Computed values

Calculations on Al4Cu3Ag3La2 (Amm2, No. 38) (uniaxial strain ∥ [010]: -0.8%) with r2SCAN yield a density of states within about 0.4 eV of the Fermi level of 0.420 states/eV per atom, an energy relative to the unstrained cell of 0.340 meV/atom and a uniaxial stress, positive in tension of -0.924 GPa. With PBE, we obtain for CuAu-ordered GaAlN2 an electron effective mass of 0.24 m_e. With r2SCAN, we obtain for AgK2SbBr6 (Fm-3m, No. 225) a density of 3.793 g/cm³, a mean distance to the nearest neighbour of 3.011 Å, a lattice constant a of 11.13 Å and a mean distance from the Br site to its 2 nearest neighbours of 2.782 Å. Calculations on ScHf5 (P-62m) (at 2 GPa) with LDA yield a density of states within about 0.2 eV of the Fermi level of 0.663 states/eV per atom. Calculations on V2HfWO8 (Cmmm, No. 65) (nonmagnetic calculation) with vdW-DF (remark: doubtful: it includes the strain energy of another functional's geometry) yield an energy relative to the ferromagnetic start of 380.3 meV per V atom. Experiment gives SnCdO3 (phase not stated) a bulk modulus of 185 GPa. Calculations on SnCdO3 (R32, No. 155) with SevenNet-l3i5 (machine-learned potential) yield a bulk modulus of 138 GPa. Calculations on V2CdF12 (I-42d, No. 122) with r2SCAN yield a calculated gap between filled and empty bands at the mesh's k-points, which can be wider than the band gap (0 if under 0.1 eV) of 3.20 eV. With PBEsol, we obtain for WHf4Si5 (R-3m, No. 166) (9 GPa) a volume of 16.9 Å³/atom.